With PBEsol on HSE06 geometries, we obtain for the (S$_{\mathrm{N}}$ + V$_{\mathrm{B}}$) complex in c-boron nitride (charge +1, spin 1/2, about Cs symmetry, nucleus: B with 3 N at 1.53 to 1.55 Å and 1 S at 1.88 Å, 3.1 Å from the atom with the most spin, mean of 2 alike) (remark: may be spin-contaminated) an isotropic ¹¹B hyperfine coupling a of 6.76 MHz, an axial ¹¹B hyperfine coupling b (A∥ = a + 2b) of 3.42 MHz, a quadrupole coupling eQVzz/h of ¹¹B of 1.00 MHz and a net spin on the atom (in its Voronoi cell) of 0.036 electrons.